Task: estimate the r2SCAN+rVV10 result for a neutral Ca vacancy (13-fold site) in Ca3Cu4Si2 (space group C2/m) (27-atom cell).
Answer: near-Fermi-level density of states (DOS, window half-width ≈ 0.4 eV) 0.432 states/eV per atom

Q: What does r2SCAN give for InCrFBr2 (space group P4/mmm)?
A: The near-Fermi-level density of states (DOS, window half-width ≈ 0.4 eV) is 0.140 states/eV per atom, the spin polarisation of the electronic states near the Fermi level is 99.13 % and the maximum spin magnetic moment on a single atom is 3.285 Bohr magnetons.

Q: What does r2SCAN+D3(BJ) give for PdTe$_{4}$ (space group P$\bar{1}$)?
A: The near-Fermi-level density of states (DOS, window half-width ≈ 0.4 eV) is 0.514 states/eV per atom.

Task: estimate the SCAN result for O substituting for P ($\mathrm{O_{P}}$) in NiAs-type AlP (1 in 24) (remark: doubtful).
Answer: near-Fermi-level density of states (DOS, window half-width ≈ 0.4 eV) 0.111 states/eV per atom

Task: estimate the r2SCAN+rVV10 result for a neutral Si antisite on the Ni site ($\mathrm{Si_{Ni}}$) in Ca$_{3}$Ni$_{4}$Si$_{4}$ (space group I$\bar{4}$3m) (33-atom cell).
Answer: near-Fermi-level density of states (DOS, window half-width ≈ 0.4 eV) 0.440 states/eV per atom

Q: What does PBEsol give for NbWMo$_{2}$C$_{2}$ (space group P2$_{1}$)?
A: The near-Fermi-level density of states (DOS, window half-width ≈ 0.4 eV) is 0.490 states/eV per atom, the arithmetic mean of the Voigt and Reuss shear moduli is 163.3 GPa, the Young's modulus (Voigt–Reuss–Hill average) is 417.0 GPa, the Poisson's ratio (Voigt–Reuss–Hill average) is 0.277, the longitudinal sound velocity v$_{l}$ (polycrystalline) is 6.979 km s⁻¹ and the transverse sound velocity v$_{t}$ of the polycrystalline aggregate is 3.878 km s⁻¹.

Q: What does r2SCAN-L give for 1T-TaS2 (space group P-3m1)?
A: The near-Fermi-level density of states (DOS, window half-width ≈ 0.4 eV) is 0.473 states/eV per atom.

Q: What does PBEsol give for V$_{3}$Cu$_{2}$ (space group I4/mmm)?
A: The near-Fermi-level density of states (DOS, window half-width ≈ 0.4 eV) is 0.762 states/eV per atom.